{"compound": "orthorhombic trifluorosulfonium tetrafluoroborate", "space_group": "Pnma, orthorhombic", "system": "element: S, hole: whole", "method": "r²SCAN", "distance of the first peak above the first inflection [eV]": 0.5}
{"compound": "trigonal BaS2O6F2", "space_group": "P-3m1, trigonal", "system": "element: O, hole: whole", "method": "r²SCAN", "distance of the first peak above the first inflection [eV]": 0.5}
{"compound": "orthorhombic ordered SbTe0.5S2.5", "space_group": "Cmcm, orthorhombic", "method": "r²SCAN", "distance of the first peak above the first inflection [eV]": 1.5}
{"compound": "cubic (NH4)2HfBr6", "space_group": "Fm-3m, cubic", "system": "element: N, hole: whole", "method": "r²SCAN", "distance of the first peak above the first inflection [eV]": 0.4}
{"compound": "rhombohedral Al(NH3)Br3", "space_group": "R3m, rhombohedral", "system": "element: N, hole: whole", "method": "r²SCAN", "distance of the first peak above the first inflection [eV]": 0.6}